Simulation summary

Calculations on the (110) surface plane of orthorhombic AgCu6 intermetallic (space group Immm) (4.2 Å thick layer) with DFT (r2SCAN) yield a nearest-neighbor distance averaged over all atoms of 2.492 Å, a film thickness (nucleus to nucleus) of 2.411 Å and a minimum nearest-neighbour distance of 2.458 Å.

With DFT-PBEsol, we obtain for a Ga atom occupying an Al lattice site (Ga_Al) in monoclinic scandium indium aluminum nitride Sc4InAlN6 (space group P2/m) (1/4 substitution) a substitution energy of 2.02 eV.

Calculations on the (10-10) surface plane of trigonal manganese rhodium antimonide Mn2Rh3Sb (space group P-3m1) (3.8 Å thick layer) with hybrid DFT (HSE06) (remark: doubtful: it includes the strain energy of another functional's geometry) yield a surface energy of 1.84 J/m^2.

With DFT-PBEsol, we obtain for a Bi atom occupying a Po lattice site (Bi_Po) in monoclinic MgSr2PoO6 (space group C2/m) (1/4 substitution) a substitution energy of 1.18 eV.

With DFT (r2SCAN), we obtain for a neutral B vacancy (V_B) in tetragonal titanium iron rhodium boride Ti2FeRh5B2 (space group P4/mbm) (40-atom host supercell, chemical potentials taken from the elemental phases) a ΔEf of 0.65 eV.

With HISS, we obtain for a (110) film of EuIn4 intermetallic (about 9 Å thick, with tin in place of the outermost indium) (remark: doubtful) an electronic density of states near the Fermi level (within about 0.2 eV) of 0.291 states/eV per atom.

With DFT (r2SCAN), we obtain for the (001) surface of MnPt6Ni5 (space group P2/m) (12.9 Å film) (remark: doubtful: it includes the strain energy of another functional's geometry) a surface energy of 1.69 J/m^2.

With DFT (r2SCAN), we obtain for BaSrSbCl (space group R3m) an elastic stiffness constant C33 of 24.54 GPa, an elastic stiffness constant C44 of 13.28 GPa, a Poisson's ratio from the Hill-averaged bulk and shear moduli of 0.299, a polycrystalline longitudinal elastic wave velocity vl of 2.975 km s⁻¹, an aggregate shear-wave velocity VS of 1.592 km s⁻¹ and a Debye temperature derived from elastic moduli of 158.0 K.

With DFT-PBEsol, we obtain for a neutral Pd vacancy (V_Pd) (next to 2 Cu, 6 In and 6 Pd) in monoclinic Pd6CuIn5 intermetallic (space group C2/m) (24-atom host supercell, chemical potentials taken from the elemental phases) a ΔEf of 0.89 eV.

Calculations on a (110) film of Pb3S2I2 (slab thickness of about 12 Å, indexed in the ordered cell, Pb atoms nearest the surface replaced with Ge) with HSEsol yield a computed Eg^dir of 2.573 eV.

With DFT-PBEsol, we obtain for the (10-10) surface plane of hexagonal Nb2CoNi3 intermetallic (space group P6_3/mmc) (12.3 Å thick layer) a surface energy of 2.67 J/m^2.

Calculations on a neutral Al vacancy (V_Al) (site 3 of 4) in tetragonal gallium aluminum phosphide GaAl7P8 (space group P-42m) (64-atom host supercell, chemical potentials taken from the elemental phases) with hybrid DFT (HSE06) yield a ΔEf of 5.70 eV.